DFT results

* Ti2P (space group P-62m): PBEsol intrinsic resistivity at 300 K 156 μΩ-cm